Calculated properties

compound, case, method, remark, energy of the molecule beside the bond before it reacts (relative to the free gas and the empty glass) [eV]
amorphous Nb2O5, "reaction Nb-O + NH3 → Nb-NH2 + H-O of one molecule with one Nb-O bond, at one 1.86 Å bond picked for a low product, with the attacked Nb bonded to 5 O, and the leaving O to 2 Nb at an angle of 110° to the bond", r2SCAN on r2SCAN+rVV10 geometries, not checked against measurements; a learned potential made the glass; other bonds change too; the search is unsure in glasses with a metal; counted from a lower form of the glass, -0.62
"borophosphosilicate glass (Si28B6P4O75, B:P:Si = 3:2:14)", "reaction Si-O + HCl → Si-Cl + H-O of one molecule with one Si-O bond, at one 1.62 Å bond picked for a low transition state, with the attacked Si bonded to 4 O, and the leaving O to 2 Si at an angle of 137° to the bond", r2SCAN+rVV10, not checked against measurements; the glass is a bond-switching model, -0.59
a-GeS2, "reaction Ge-S + H2S → Ge-SH + H-S of one molecule with one Ge-S bond, at one 2.42 Å bond picked for a low product, with the attacked Ge bonded to 2 S, and the leaving S to 2 Ge at an angle of 89° to the bond", r2SCAN on r2SCAN+rVV10 geometries, not checked against measurements; a learned potential made the glass, 0.71
a-As2Se3, "reaction Se-Se + HF → Se-F + H-Se of one molecule with one Se-Se bond, at one 2.35 Å bond picked for a low transition state, with the attacked Se bonded to 1 Se and 1 As, and the leaving Se to 1 Se and 1 As at an angle of 92° to the bond", rev-vdW-DF2 on r2SCAN+rVV10 geometries, not checked against measurements; a learned potential made the glass, -0.40
a-La2Hf2O7, "reaction La-O + NH3 → La-NH2 + H-O of one molecule with one La-O bond, at one 2.41 Å bond picked for a low transition state and for a low product, with the attacked La bonded to 6 O, and the leaving O to 1 Hf and 2 La at angles of 86° and 117° to the bond", r2SCAN on r2SCAN+rVV10 geometries, not checked against measurements; a learned potential made the glass; other bonds change too; the search is unsure in glasses with a metal; the energy may include a settling of the glass, 0.22
"hydrogenated amorphous silicon carbide (a-SiC:H, 42 at.% H, Si40C44H60 cell)", "reaction Si-CH3 + HBr → Si-Br + CH4 of one molecule with one Si-CH3 bond, at one 1.88 Å bond picked for a low transition state, with the attacked Si bonded to 4 C, and the leaving C to 3 H and 1 Si at angles of 106°, 108° and 120° to the bond", r2SCAN+rVV10, not checked against measurements; the glass is a bond-switching model, 0.58